diffusion of P along the Cu(111)–TaN(0001) coincidence boundary, with Ta-terminated WC-type TaN, 4:3 supercell match, relative rotation 30°, with the strain (-0.6% and -0.6%) applied to TaN by DFT (PBEsol) (remark: the same calculation in r2SCAN missed its lab check; an idealized interface) => energy of substitutional P above the most favourable P configuration there 0.00 eV, energy of the P_Cu–V_Cu pair relative to the most stable P state there 0.13 eV, E(P interstitial or interstitialcy) − E(most stable P state there) 0.40 eV
GB diffusion of P in fcc Ir, Σ9 (221)[1-10] symmetric tilt boundary by DFT (r2SCAN) (remark: this method missed its lab check) => energy of substitutional P above the most favourable P configuration there 0.60 eV, energy of the P_Ir–V_Ir pair relative to the most stable P state there 1.39 eV, E(P interstitial or interstitialcy) − E(most stable P state there) 0.00 eV
in-plane diffusion of P in the Σ = 7 (321)[-111] symmetric tilt grain boundary of Rh (fcc) by RPBE (remark: the same calculation in r2SCAN missed its lab check) => energy of substitutional P above the most favourable P configuration there 0.10 eV, energy of the P_Rh–V_Rh pair relative to the most stable P state there 0.76 eV, E(P interstitial or interstitialcy) − E(most stable P state there) 0.00 eV
P diffusing along the (11-24)[1-100] STGB of hcp Ru by RPBE (remark: the same calculation in r2SCAN missed its lab check) => energy of substitutional P above the most favourable P configuration there 0.33 eV, energy of the P_Ru–V_Ru pair relative to the most stable P state there 1.54 eV, E(P interstitial or interstitialcy) − E(most stable P state there) 0.00 eV